At the PBE0-D3(BJ)//ωB97X-D3(BJ) level, the gas-phase dissociative ionization e⁻ + ZrCl3(OiPr) → ZrCl2(OiPr)⁺ + Cl + 2 e⁻ (remark: not checked against measurements) shows a thermochemical threshold at 0 K of 11.92 eV.
According to B2GP-PLYP-D3(BJ)//ωB97X-D3(BJ), the gas-phase ion-pair formation e⁻ + Si(OMe)3(O2CH) → Si(OMe)3⁺ + O2CH⁻ + e⁻ (remark: not checked against measurements) has a thermochemical threshold at 0 K of 7.99 eV.
According to r2SCAN-D4//ωB97X-D3(BJ), the gas-phase dissociative electron attachment e⁻ + iPrOH → OiPr + H⁻ (parent molecule: isopropanol) (remark: not checked against measurements) has a thermochemical threshold at 0 K of 3.54 eV.
According to ωB97M-V//ωB97X-D3(BJ), the gas-phase dissociative ionization e⁻ + PH2(NEt2) → PH2 + NEt2⁺ (rearranged) + 2 e⁻ (remark: not checked against measurements) has a thermochemical threshold at 0 K of 7.86 eV.